We ran DFT (PBEsol) on RuNbO4 (I41md) and found that its shear modulus is 103 GPa and its Young's modulus is 272 GPa.
When LiFe2TcO6 (P1) is calculated with r²SCAN+U, the density is 5.08 g/cm³ and the energy above competing phases is 73 meV/atom.
We ran r²SCAN+U+rVV10 on ZnMn2TeO6 (R3) and found that its shear modulus is 51 GPa and its Young's modulus is 137 GPa.
When Li9Ca2AlNF13 (I4/mmm) is calculated with r2SCAN meta-GGA, the volume is 9.3 Å³ per atom.